Task: estimate the ωB97M-V//ωB97X-D3(BJ) result for gaseous Ni((CH3)3CNH)Cl.
Answer: ground-state spin multiplicity 3

Task: estimate the ωB97M-V//ωB97X-D3(BJ) result for gaseous Sc(CH3NC(CH2)NCH3)(Me-amd)2 (Me-amd: N,N'-dimethylacetamidinate).
Answer: ground-state spin multiplicity 2